At the r²SCAN level, Pt migration by the interstitial mechanism in wurtzite AlN [P63mc] (path: the lowest for long-range travel within one plane, charge 0) (remark: not checked against measurements) shows a migration energy barrier of 1.33 eV, a ΔV_m (> 0 if the migration barrier rises under compression) of 2.9 Å^3, a ∂E_m/∂ε_biax in the (001) plane, tensile strain positive of 13 meV/%, a smallest signed change in migration barrier per unit tensile strain over all orientations, uniaxial stress along [100] of -1 meV/% and an upper limit over orientations of the slope of hopping barrier versus tensile strain, uniaxial loading along [100] of 7 meV/%.
At the GGA-PBEsol level, RP Sr2HfO4 ((001) film at 0% biaxial strain, space group P42/ncm, the ideal Ruddlesden-Popper cell's axes a ≤ b) (remark: the same calculation in r2SCAN+rVV10 missed its lab check; r2SCAN+rVV10 missed a lab check of how strain shifts anatase's soft mode) shows an ω_soft (E ∥ a) of 131 cm-1, a frequency of the b-polarised soft phonon of 131 cm-1, a frequency of the c-polarised soft phonon of 156 cm-1, a soft-mode fraction of the ionic dielectric tensor component ε_ion,aa of 0.12, a soft-mode share of the b-axis lattice permittivity of 0.12 and a ratio of the soft-mode dielectric strength to the ionic permittivity along c of 0.23.